PmAgBi2 in P4/nmm, #129 by r²SCAN -> E_ads(O) − E_ads(OOH) (r²SCAN) -2.73 eV